| Crystal | Space group | System | Functional | Result |
|---|---|---|---|---|
| B1 Ga3 N3 P1 | #8 | at p = 9 GPa | MS2 | density of states within about 0.2 eV of the Fermi level 0.024 states/eV per atom |
| Ge2 Pb5 Sn3 | #44 | - | r²SCAN+rVV10 | density of states within about 0.2 eV of the Fermi level 0.192 states/eV per atom |
| Ca1 Ni1 O2 | #123 | - | DFT (PBEsol) | density of states within about 0.2 eV of the Fermi level 0.594 states/eV per atom; mean Fermi velocity 2.481 10⁵ m/s; spin polarisation near the Fermi level -53.26 %; largest spin moment on one atom 0.367 μB |
| Ca2 Cu1 P2 Pd1 | #187 | under biaxial strain of +2% in the (0001) plane, other dimensions fixed | r2SCAN meta-GGA | density of states within about 0.2 eV of the Fermi level 0.255 states/eV per atom; energy relative to the unstrained cell 11.85 meV/atom; mean in-plane stress, positive in tension 4.851 GPa |
| SrCaFeN2 | C2/m | on the lattice of BaCaFeN2 | DFT (PBEsol) | density of states within about 0.2 eV of the Fermi level 0.247 states/eV per atom; spin polarisation near the Fermi level 21.85 %; largest spin moment on one atom 1.398 μB |
| Ag4 Au5 Sn1 | #156 | - | r²SCAN+SOC | density of states within about 0.2 eV of the Fermi level 0.274 states/eV per atom |
| La2FeScSe6 | Fm-3m | at 3 GPa | r2SCAN meta-GGA | density of states within about 0.2 eV of the Fermi level 0.540 states/eV per atom; spin polarisation near the Fermi level -88.21 %; largest spin moment on one atom 0.954 μB |
| Ca1 Ge1 Pd1 Sn1 | #160 | lattice parameters set to CaPdGaGe values | r2SCAN meta-GGA | density of states within about 0.2 eV of the Fermi level 0.376 states/eV per atom; mean Fermi velocity 5.882 10⁵ m/s |
| Mg2CoAl | P63/mmc | on the lattice of Mg2PtAl | HISS | density of states within about 0.2 eV of the Fermi level 0.556 states/eV per atom; shear modulus (Hill average) 23.54 GPa; Young's modulus (Hill average) 61.84 GPa; elastic constant C11 92.98 GPa; elastic constant C12 53.10 GPa; elastic constant C13 42.33 GPa |
| Al1 B5 V4 | #38 | - | LDA (VWN) | density of states within about 0.2 eV of the Fermi level 0.473 states/eV per atom |
| Co2PdPt4 | I4mm | - | AM05 | density of states within about 0.2 eV of the Fermi level 1.226 states/eV per atom; spin polarisation near the Fermi level -30.69 %; largest spin moment on one atom 1.950 μB |
| LiCoN | Pmn21 | +1.5% biaxial strain in the (010) plane | r2SCAN meta-GGA | density of states within about 0.2 eV of the Fermi level 0.502 states/eV per atom; energy relative to the unstrained cell 2.787 meV/atom; mean in-plane stress, positive in tension 3.352 GPa |
| Ge5 Si2 Sn1 | #25 | - | GFN1-xTB (tight binding) | density of states within about 0.2 eV of the Fermi level 0.028 states/eV per atom |
| C4 Ge1 Si4 Sn1 | #8 | at p = 6 GPa | OFR2 | density of states within about 0.2 eV of the Fermi level 0.083 states/eV per atom |
| Hf1 N5 Ti2 W2 | #160 | - | DFT (PBEsol) | density of states within about 0.2 eV of the Fermi level 0.474 states/eV per atom |
| Cu1 Mo1 Ru1 W1 | #25 | - | r2SCAN meta-GGA | density of states within about 0.2 eV of the Fermi level 0.709 states/eV per atom; mean Fermi velocity 4.172 10⁵ m/s |